First-principles data

- TaSi3C2Ge2 (Cm): LDA DOS within ~0.4 eV of E_F 0.259 states/eV per atom
- Ta-Mo compound TaMo (Cmmm): PBEsol atomic volume 16.4 Å³/atom
- Cs3KBr4 (cesium potassium bromide) (Im-3m): r²SCAN (remark: doubtful: it includes the strain energy of another functional's geometry) formation energy -2.08 eV atom⁻¹
- In2PAs (R3m), (11-20) surface, 6.4 Å film: LDA (remark: doubtful: it includes the strain energy of another functional's geometry) surface energy 0.76 J/m²
- InAl3AsBi3(010) surface (Cm), film thickness 4.4 Å: PBEsol CBM depth below vacuum 3.58 eV
- HfZrS4 (C2/m), Bi substituting for Zr, 16.7% Bi: r²SCAN+D3(BJ) (remark: doubtful: two programs disagree under rev-vdW-DF2) lattice constant a 13.19 Å
- V3Al3C4O4 (Pm), neutral O vacancy (Vac_O) (next to 3 V), 28 atoms/cell: PBE average outward breathing displacement of the defect's nearest neighbours -0.075 Å, largest atomic shift in the host crystal 0.110 Å
- FeCoB2 (I-4m2), (100) surface, 4.4 Å film: r²SCAN (remark: doubtful: it includes the strain energy of another functional's geometry) surface energy 3.27 J/m²
- Cu4BrCl3 (P-43m): PET-OMAD-S+D3(BJ) (machine-learned potential) incompressibility 67 GPa
- VFeB2 (vanadium iron boride) (Amm2), (010) surface plane, film thickness 7.5 Å: PBE avg. NN distance r_NN 1.946 Å, z_max − z_min of the slab's atomic positions 5.903 Å, closest atom–atom distance 1.697 Å
- SnSi4Ge5 (Cm), neutral Sn antisite on the Si site (Sn_Si) (site 4 of 4), 30 atoms/cell: LDA (remark: doubtful: the k-points may have missed a band edge, or a crossing of bands) calculated widest gap in the density of states around E_F 0.273 eV, calculated E_LUMO − E_HOMO 0.273 eV
- HfZrCl8 (hafnium zirconium chloride) (P2): rVV10 (remark: doubtful) hole effective mass (harmonic mean over directions) 1.925 mₑ